DFT results

formula & space group & theory & calculated band gap [eV] & experiment \\
\hline
cubic RbCaF$_3$ & Pm$\bar{3}$m & DFT-HSE06 & 8.69 & band gap 10.8 eV (perovskite, impurity luminescence excitation spectrum) \\